Simulation summary

crystal	space group	method	result
WMoCr	I4mm	r²SCAN	ε″ (interband, 3 eV) 23; ε″ (interband, 5 eV) 20
orthorhombic ScRuIn	Cmcm	r²SCAN	ε″ (interband, 3 eV) 18; ε″ (interband, 5 eV) 9.7
tetragonal Ta5Ga2Al	I4/mcm	r²SCAN	ε″ (interband, 3 eV) 20; ε″ (interband, 5 eV) 9.8
tetragonal TiPd6Te	P4/mmm	r²SCAN	ε″ (interband, 0.5 eV) 71; ε″ (interband, 0.75 eV) 33; ε″ (interband, 1 eV) 26; ε″ (interband, 1.25 eV) 30; ε″ (interband, 1.5 eV) 33; ε″ (interband, 2 eV) 30
tetragonal Y2IrPt3Ga4	P-4m2	r²SCAN	ε″ (interband, 3 eV) 9.2; ε″ (interband, 5 eV) 6.7
orthorhombic Y3RhZn	Fmmm	r²SCAN	ε″ (interband, 3 eV) 11; ε″ (interband, 5 eV) 6.9
trigonal TiNbAlC	P-3m1	r²SCAN	ε″ (interband, 0.5 eV) 42; ε″ (interband, 0.75 eV) 37; ε″ (interband, 1 eV) 34; ε″ (interband, 1.25 eV) 30; ε″ (interband, 1.5 eV) 23; ε″ (interband, 2 eV) 16
Na2Pd3In	R-3m	r²SCAN	ε″ (interband, 0.5 eV) 22; ε″ (interband, 0.75 eV) 21; ε″ (interband, 1 eV) 20; ε″ (interband, 1.25 eV) 26; ε″ (interband, 1.5 eV) 23; ε″ (interband, 2 eV) 14
rhombohedral La2Zn17	R-3m	r²SCAN	ε″ (interband, 3 eV) 14; ε″ (interband, 5 eV) 6.2
cubic CoIrAl2	Fm-3m	r²SCAN	ε″ (interband, 3 eV) 11; ε″ (interband, 5 eV) 6.8
rhombohedral Sc3C2	R-3c	r²SCAN	ε″ (interband, 0.5 eV) 15; ε″ (interband, 0.75 eV) 7.8; ε″ (interband, 1 eV) 6.7; ε″ (interband, 1.25 eV) 10; ε″ (interband, 1.5 eV) 13; ε″ (interband, 2 eV) 12
orthorhombic Y6AgAl5	Cmmm	r²SCAN	ε″ (interband, 0.5 eV) 20; ε″ (interband, 0.75 eV) 12; ε″ (interband, 1 eV) 17; ε″ (interband, 1.25 eV) 25; ε″ (interband, 1.5 eV) 35; ε″ (interband, 2 eV) 27
Ca2Au3P	Pmm2	r²SCAN	ε″ (interband, 3 eV) 10; ε″ (interband, 5 eV) 5.3
monoclinic Eu3Ga4Ge6	C2/m	r²SCAN	ε″ (interband, 0.5 eV) 23; ε″ (interband, 0.75 eV) 20; ε″ (interband, 1 eV) 17; ε″ (interband, 1.25 eV) 15; ε″ (interband, 1.5 eV) 16; ε″ (interband, 2 eV) 22
hexagonal ScHfPt4Al2	P-6m2	r²SCAN	ε″ (interband, 0.5 eV) 51; ε″ (interband, 0.75 eV) 34; ε″ (interband, 1 eV) 19; ε″ (interband, 1.25 eV) 13; ε″ (interband, 1.5 eV) 12; ε″ (interband, 2 eV) 13
orthorhombic Au4In3Ge	Pmm2	r²SCAN	ε″ (interband, 3 eV) 8.2; ε″ (interband, 5 eV) 3.9
orthorhombic LiEuGe2	Pnma	r²SCAN	ε″ (interband, 0.5 eV) 28; ε″ (interband, 0.75 eV) 20; ε″ (interband, 1 eV) 14; ε″ (interband, 1.25 eV) 12; ε″ (interband, 1.5 eV) 11; ε″ (interband, 2 eV) 10
orthorhombic ThRuAl	Pnma	r²SCAN	ε″ (interband, 3 eV) 20; ε″ (interband, 5 eV) 11
orthorhombic Sr2AgZn	Amm2	r²SCAN	ε″ (interband, 3 eV) 3.9; ε″ (interband, 5 eV) 2.4
monoclinic Mg2ScNb3N6	C2/m	r²SCAN	ε″ (interband, 3 eV) 6.6; ε″ (interband, 5 eV) 3.7
monoclinic Sr2Ag2Au	C2/m	r²SCAN	ε″ (interband, 0.5 eV) 61; ε″ (interband, 0.75 eV) 39; ε″ (interband, 1 eV) 28; ε″ (interband, 1.25 eV) 20; ε″ (interband, 1.5 eV) 14; ε″ (interband, 2 eV) 11
monoclinic Y3Al2Sn4	C2/m	r²SCAN	ε″ (interband, 0.5 eV) 43; ε″ (interband, 0.75 eV) 30; ε″ (interband, 1 eV) 24; ε″ (interband, 1.25 eV) 25; ε″ (interband, 1.5 eV) 25; ε″ (interband, 2 eV) 24
tetragonal La2Ir4SnGe3	P-4m2	r²SCAN	ε″ (interband, 3 eV) 13; ε″ (interband, 5 eV) 9.8
monoclinic PtAu3	C2/m	r²SCAN	ε″ (interband, 3 eV) 9.7; ε″ (interband, 5 eV) 5.5